First-principles data

formula	symmetry	system	method	remark	result
layered hexagonal phase of AlN containing zinc at 4.17% and hafnium at 4.17% of the cation sites, constrained to stay flat	-	stress-free, one quasi-random Al44Zn2Hf2N48 cell	DFT-LDA	not checked against measurements	ΔE relative to wurtzite 167.8 meV per formula unit
β-Si3N4	-	carbon at an interstitial site (C_i), net spin 0 μB at charge +4 and 1 μB at charge +3	DD-r2SCAN	an unsure charge correction; such values missed their lab check	Franck–Condon shift dFC in charge state +4, from the geometry of charge state +3 1.53 eV; Huang–Rhys factor for lattice relaxation after the charge-state change +3 → +4, evaluated in charge state +4 19; effective phonon energy at charge +4, +4/+3 configuration coordinate 78 meV; Franck–Condon shift dFC in charge state +3, from the geometry of charge state +4 1.27 eV; Huang–Rhys factor for lattice relaxation after the charge-state change +4 → +3, evaluated in charge state +3 16; effective phonon energy at charge +3, +4/+3 configuration coordinate 74 meV
gas-phase dissociative ionization e⁻ + AlMe(NiPr2) → AlMe + NiPr2⁺ (rearranged) + 2 e⁻	-	-	B2GP-PLYP-D3(BJ)//ωB97X-D3(BJ)	not checked against measurements	thermochemical threshold at 0 K 7.42 eV
HfO2/GaN(0001) stack	-	N atom (bonded to 4 Ga at 1.92 to 1.96 Å; 1.6 Å into the GaN from the interface at the Ga face (0001) of GaN) in a stack	HSE	one small model of the interface	ground-state intrinsic atomic orbital (IAO) charge on the nitrogen atom -0.87 e
amorphous In-Ga-Zn oxide (In:Ga:Zn = 1:3:2)	-	In atom (bonded to 5 O; 3.00 Å from the defect) at interstitial H (charge -1; as a hydroxyl; nearest metals Ga at 2.4 Å, Zn at 2.6 Å, In at 3.0 Å, Ga at 3.1 Å and Zn at 3.3 Å)	LAK on r2SCAN geometries	such values missed their lab check, which had only other elements; a learned potential made the glass; metals trap two of the electrons, and in HSE06 such forms are almost never as stable as charge +1; includes a lasting rearrangement of the glass	indium-115 quadrupolar coupling C_Q -343 MHz
amorphous InGaZnO4 (cooled at 3 K/ps)	-	O atom (bonded to 2 In and 1 Zn; 3.58 Å from the defect) at an O vacancy holding two H (charge 0; as two H on metals; the missing O was bonded to 2 In and 1 Zn; nearest metals In at 2.0 Å, In at 2.1 Å, Zn at 2.2 Å, Ga at 2.9 Å and Zn at 3.3 Å)	HSE06 on r2SCAN geometries	such values missed their lab check; a learned potential made the glass; the sign means little, as η is near 1	NQCC C_Q for ¹⁷O -4.95 MHz
HfZrO4	P-1	interstitial As, an ordered alloy	r2SCAN with HSE06 band edges	a lower state may be missing	0–0 transition energy for hole capture starting from charge state -3 4.02 eV; E_rel (h⁺ capture at q = -3) 0.99 eV; average phonon energy ⟨ħω⟩ for hole trapping at a defect of charge -3 51 meV; lower bound on the HR factor for hole capture at charge -3 19.4; classical barrier for nonradiative hole capture in charge state -3 2.33 eV; emission FWHM at 300 K for hole capture in charge state -3 0.61 eV
the gas-phase reaction GaEt3(NH3) → GaEt3 + NH3	-	-	PBE0-D3(BJ)	this method missed its lab check	bond dissociation enthalpy at 298 K 66.5 kJ mol⁻¹; reaction entropy at 298 K and 1 bar 134 J/(mol K)
AuCu3-type YIn3	Pm-3m	(111) top surface, current along [10-1], single crystal with fully diffuse surfaces	r2SCAN + a Boltzmann size-effect model	not checked against measurements; its bulk resistivity comes from a calculation that missed its lab check	line resistivity at 295 K (5 nm CD, aspect ratio 1) 33.1 μΩ·cm; line resistivity at 295 K (10 nm CD, aspect ratio 1) 23.4 μΩ·cm; line resistivity at 295 K (20 nm CD, aspect ratio 1) 18.3 μΩ·cm
polar orthorhombic (Pca21) Hf0.5Zr0.5O2 with Ce on 12.5% of the cation sites	-	stress-free, one quasi-random Hf14Zr14Ce4O64 cell, uniform polarization reversal through the tetragonal structure	GGA-PBEsol	the same calculation in r2SCAN+rVV10 missed its lab check; real films switch at far lower fields	homogeneous-switching coercive field from the path's steepest slope, forward 9.9 MV/cm; intrinsic Ec from the steepest slope of the path (backward) 9.2 MV/cm
W	Im-3m	in tension along [210], other stresses relaxed	r²SCAN	-	minimum acoustic wave modulus ρv_min² (12.5% strain in tension) 17.1 GPa
the aqueous cleavage of the Si-C bond of Si(OH)3-C2H5 (a cluster model of a low-k film, as made or after a plasma) by water	-	3 further explicit waters, in pure water, dissociative path	DLPNO-CCSD(T)/CBS//B3LYP-D4 plus ωB97M-V/SMD solvation	this method missed its lab check	largest free energy barrier at 25 °C measured from the reactants or any preceding minimum 217.8 kJ mol⁻¹; log10(k_Eyring/s⁻¹) per bond at 25 °C in pure water -25.4